Computed values

- fluorinated α-Al2O3(0001), with 15.3 bridging F per nm², recoil ejection of AlF from the surface, kick along the outward normal to the group AlF as a whole with ligands that it shared with its neighbours, which has 3 Al-O, 2 Al-F and 1 F-Al bonds to the surface and whose Al lies 0.84 Å below the highest atom, 1.37 nm² cell at 0 K: r2SCAN molecular dynamics (remark: not checked against measurements; may be off, as the trajectory didn't conserve energy well) estimated kinetic energy of outward center-of-mass motion of escaped AlF3 for a recoil of 7.416 eV 0.29 eV
- pristine Cu(100), ordered monolayer of the thiol C18H38S (R-SH → RS* + ½ H2, R = octadecyl), 5.26 molecules per nm², 2 per cell: optB88-vdW on rev-vdW-DF2 geometries (remark: not checked against measurements; noisy by about 0.05 eV) work function Φ of the uncoated substrate 4.83 eV
- pair of neutral Zr and La atoms in vacuum, lowest electronic state found: scalar-relativistic r2SCAN highest occupied molecular orbital (HOMO) energy at r = 0.8 Å -3.05 eV, highest occupied molecular orbital (HOMO) energy at r = 0.9 Å -3.64 eV, highest occupied molecular orbital (HOMO) energy at r = 1 Å -3.61 eV, highest occupied molecular orbital (HOMO) energy at r = 1.1 Å -3.92 eV, highest occupied molecular orbital (HOMO) energy at r = 1.2 Å -3.89 eV, highest occupied molecular orbital (HOMO) energy at r = 1.3 Å -3.83 eV
- gas-to-solid reaction forming one TaSi2(s) from TaCl5(g) and 13/2 SiHCl3(g), with 9/2 SiCl4(g) and 13/2 HCl(g) as by-products: r2SCAN+rVV10//rev-vdW-DF2 (remark: this method missed its lab check, putting depositions too far uphill) ZPE-uncorrected reaction energy (electronic energies only) 3.89 eV, reaction free energy at 200 °C with each gas at 1 bar 2.09 eV, reaction free energy at 300 °C with each gas at 1 bar 1.74 eV, reaction free energy at 400 °C with each gas at 1 bar 1.39 eV
- Y in place of Zr at the 180° domain wall on (100) in polar orthorhombic (Pca21) ZrO2, with the tetragonal pattern kept and the polar layers in register, charge -1, defect at (0, 0, 0) of the non-polar parent's cell, one defect per 51 Å² of wall: HSE06 on r2SCAN+rVV10 geometries (remark: not checked against measurements; uncorrected for its images' field, which can attract the wall) absolute value of the defect energy difference between the two domains 0.003 eV
- wurtzite GaN with Zn on 33.3% of the cation sites and Nb on 16.7% of the cation sites, stress-free, one quasi-random Ga24Zn16Nb8N48 cell: LDA (remark: not checked against measurements) electromechanical coupling coefficient k_t² 7.6 %
- the aqueous cleavage of the P-O bond of PO(OH)2-OSi(OH)3 (a cluster model of phosphosilicate glass) by water, 3 further explicit waters, in pure water, a second alternative to the lowest path found, dissociative path: ωB97M-V/C-PCM//B3LYP-D4 (remark: this method missed its lab check; rough, as a constrained structure stands in for a saddle) maximum Gibbs energy rise from the reactants or any minimum to a later transition state at 25 °C 169.0 kJ mol⁻¹
- the reaction SiH4* → SiH3* + H* on Mo(111): harmonic transition-state theory on optB88-vdW//rev-vdW-DF2 (remark: the same calculation in rev-vdW-DF2 missed its lab check on barriers; it probably has a faster way to split; no saddle was found on the path) common logarithm of the rate constant of the back reaction in s⁻¹ per site, at 300 °C and unit coverages -0.1, log10 of the reactive sticking probability at 300 °C 0.0
- amorphous InGaZnO4, O atom (bonded to 2 Ga and 2 Zn at 1.96 to 2.09 Å), defect-free, quenched sample 6: r²SCAN (remark: such values missed their lab check; a learned potential made the glass) nuclear quadrupole coupling constant C_Q of ¹⁷O 4.00 MHz, quadrupolar asymmetry 0.41
- amorphous InGaZnO_x (In/Ga/Zn molar ratio 1/3/6), O atom (bonded to 2 Ga and 1 Zn; 3.07 Å from the defect) at interstitial H (charge -1; as H on metal; nearest metals Zn at 1.7 Å, In at 1.9 Å, Zn at 2.8 Å, Zn at 2.9 Å and Zn at 3.2 Å): HSE06 on r2SCAN geometries (remark: such values missed their lab check; a learned potential made the glass; usually not the lowest form at this charge) nuclear quadrupole coupling constant C_Q of ¹⁷O 6.05 MHz
- Si(100)-(2×1), with one OH and one H on each dimer, and every OH on the same side of the row, surface O atom (bonded to H and Si, and to Ta of the adsorbate; donating an H bond to O; 0.1 Å below the adsorbate-free surface's top heavy atom) beside intact adsorbed TaCl5, coverage 0.85 per nm²: HSE06 ΔSCF on r2SCAN+rVV10 geometries (remark: its lab check passed, but had no case like this) oxygen 1s ionisation energy referred to the adsorbate-free surface's vacuum level after calibration against a single measured line 537.27 eV
- amorphous InGaZnO_x (In/Ga/Zn molar ratio 2/1/1), In atom (bonded to 5 O; to 6 O without the defect; 2.95 Å from the defect) at interstitial H (charge +1; as a hydroxyl; nearest metals Ga at 2.5 Å, In at 2.7 Å, In at 3.0 Å, In at 3.3 Å and Zn at 3.5 Å): r²SCAN (remark: not checked against measurements; a learned potential made the glass; without the cell's charged background, about 0.2 eV higher per unit of positive charge; with the core hole its sign may differ) In 1s binding energy shift in the initial-state approximation, relative to the In mean in the pristine film -0.23 eV, initial-state In 1s core-level binding energy shift relative to the same atom in the defect-free structure 0.28 eV
- reaction WO2I(g) → WOI(g) + O(g): B2GP-PLYP-D3(BJ)//ωB97X-D3(BJ) (remark: not checked against measurements) bond strength (BDE, 0 K) 7.33 eV
- tungsten(VI) oxide (space group P21/c), interstitial phosphorus, with the pure elements as reservoirs: r2SCAN with HSE06 band edges (remark: a lower state may be missing; an unsure finite-size correction; not checked against measurements) defect formation energy at mid-gap -5.65 eV, thermodynamically stable charge state at EF = E_VBM + Eg/2 5 e
- aqueous Al(OH)2(H2O)-SbH2 + H3PO4 reaction (Al–Sb cleavage, AlSb cluster model), 3 further explicit waters, etchant at 1 mol/L, a path on which the metal first binds the new group: PBE0-D3(BJ)/SMD//B3LYP-D4 (remark: this method missed its lab check; the metal has fewer neighbors than in many solids, so may react far more easily than its film; the metal may hold too few waters; ωB97M-V's barriers on metals are below measured ones) maximum Gibbs energy rise from the reactants or any minimum to a later transition state at 25 °C 39.7 kJ mol⁻¹, log10 of the Eyring rate constant per bond (s⁻¹) at 25 °C and 1 M etchant 5.8
- vacuum-separated HfO2 (110) slab containing 6 cation planes and constructed from the tetragonal structure (space group P42/nmc), indexed on a 3.6 × 3.6 × 5.2 Å cell, with 2 × (O replaced by NH) on each face per 26 Å² cell: r2SCAN+rVV10 (remark: not checked against measurements; it may have no barrier to the lower form; only metastable) surface energy σ (mean of both faces, relative to the crystal and free NH3 and H2O at 0 K) 3.5 J m⁻², energy measured from bulk monoclinic (P21/c) and reservoirs of free NH3 and H2O at 0 K 1070.9 meV per cation, relative energy (vs. this slab's lowest-energy structure found) 136 meV per cation
- amorphous SiOCN with 11% H (modelled as Si40O40N18C10H14), one NH3 molecule, at one cell's bottleneck, in a ring of 8 Si, 1 C, 2 N and 5 O atoms, centred 2.03 Å from the nearest atom of the undisturbed glass, closest contact H to H 2.07 Å, at the transition state: r2SCAN+rVV10 (remark: the glass is a bond-switching model) rigid-host harmonic ω_max of the guest 3590 cm-1, 2nd largest harmonic wavenumber of the guest species with the host immobilized 3580 cm-1, 3rd highest harmonic eigenfrequency of the guest with the glass immobilised 3470 cm-1, ω_harm of the guest (4th highest mode, fixed host) 1670 cm-1, ω_harm of the guest (5th highest mode, fixed host) 1640 cm-1, ω_harm of the guest (6th highest mode, fixed host) 1090 cm-1
- Ta_Al substitution at the Σ3 (112)[1-10] STGB in CsCl-type RuAl, 4.59 solute atoms per nm²: PBEsol + Landauer transport (remark: the same calculation in r2SCAN missed its lab check on pure metals' clean boundaries; may not be converged) solute-induced increase in specific grain boundary resistance 0.253 fΩ m², resistance-area product 0.876 fΩ m², mean electron reflection probability 54.5 %, Landauer–Büttiker conductance per unit area 0.6221 ×10¹⁵ S/m²
- tantalum hemicarbide (space group P-3m1), diffusion of interstitial hydrogen, at the highest saddle for diffusion within the (001) plane, H next to 3 Ta: r²SCAN lower H vibrational frequency ħω normal to the jump path in a rigid host lattice 198 meV, higher H vibrational frequency ħω normal to the jump path in a rigid host lattice 242 meV
- gas-phase reaction Ge(NMe2)3(OH) → Ge(NMe2)2(OH) + NMe2: ωB97M(2)//PBE0-D3(BJ) (remark: not checked against measurements) BDE_298 316.7 kJ mol⁻¹
- gaseous GaCl2(OSiMe3), name: dichloro(trimethylsiloxo)gallium: PBE0-D3(BJ)//ωB97X-D3(BJ) (remark: not checked against measurements) VIE 10.03 eV, adiabatic ionisation energy 9.16 eV, VEA 0.28 eV, adiabatic electron affinity (AEA) 1.67 eV, vertical detachment energy (VDE) of the anion 3.18 eV
- tantalum metal (space group Im-3m), Au_Ta at the (112) CTB, after sliding sideways from the ideal structure: RPBE on r2SCAN geometries (remark: not checked against measurements) E_seg at the site nearest the fault plane, negative for binding 0.018 eV
- aluminum arsenide, molybdenum incorporated on the aluminum sublattice, charge +1, 2 unpaired electrons, no free-carrier scattering, 1e20 defects/cm³: r2SCAN + T-matrix and Boltzmann transport (remark: this method missed its lab check on dopants that give free carriers; leaves out scattering by the defect's spin or reorientation) lattice thermal conductivity at room temperature with defect scattering from the mass difference only 48.6 W m⁻¹ K⁻¹
- gas-phase reaction Sb(NiPr2)3 → Sb(NiPr2)2 + NiPr2: ωB97M(2)//PBE0-D3(BJ) (remark: not checked against measurements) BDE_298 205.8 kJ mol⁻¹